Simulation summary

| compound | symmetry | method | result |
|---|---|---|---|
| Ni9IrZn2 | P4/mmm | r²SCAN | worst-axis resistivity scaling figure of merit ρ0 × λ 13.8 ×10⁻¹⁶ Ω m²; spin polarization P of the electric current 35 % |
| Mo14 Nb1 Ta1 | Cmmm | r²SCAN | worst-axis resistivity scaling figure of merit ρ0 × λ 8.13 ×10⁻¹⁶ Ω m² |
| Ir1 Zn2 Zr3 | P-3m1 | r²SCAN | worst-axis resistivity scaling figure of merit ρ0 × λ 18.6 ×10⁻¹⁶ Ω m² |
| Hf1 Sc1 Zr2 | R3m | r²SCAN | worst-axis resistivity scaling figure of merit ρ0 × λ 25.2 ×10⁻¹⁶ Ω m²; spin polarization P of the electric current 9 % |
| TaNiGe | Pnma | r²SCAN | worst-axis resistivity scaling figure of merit ρ0 × λ 24.1 ×10⁻¹⁶ Ω m² |
| Ca1 Ni1 Pt1 Si2 | I-4m2 | r²SCAN | worst-axis resistivity scaling figure of merit ρ0 × λ 13.5 ×10⁻¹⁶ Ω m² |
| Hg3 Mg3 Pd2 | P-62m | r²SCAN | worst-axis resistivity scaling figure of merit ρ0 × λ 17.0 ×10⁻¹⁶ Ω m² |
| Nb1 O8 P2 Yb1 | C2/m | r²SCAN | worst-axis resistivity scaling figure of merit ρ0 × λ 239 ×10⁻¹⁶ Ω m²; spin polarization P of the electric current 100 % |